PBEsol at r2SCAN's lattice gives a complex of substitutional scandium on the gallium site and interstitial nitrogen in GaN (charge +1, Cs symmetry, local vibrational mode: the highest of 2, mainly a stretch of N-N) a vibrational frequency in the harmonic approximation of 1513 cm^-1.
DFT-r2SCAN gives a Zn atom (bonded to 5 O; 3.23 Å from the defect) at interstitial H (charge -1; as a hydroxyl; nearest metals Ga at 2.5 Å, Ga at 2.5 Å, Ga at 2.5 Å, Zn at 2.6 Å and Ga at 3.2 Å) in amorphous GaZnO_x (Ga/Zn = 5/1) (remark: such values missed their lab check; a learned potential made the glass; metals trap two of the electrons) a ⁶⁷Zn quadrupolar coupling constant C_Q of 21.5 MHz and a quadrupolar asymmetry parameter η_Q of 0.57.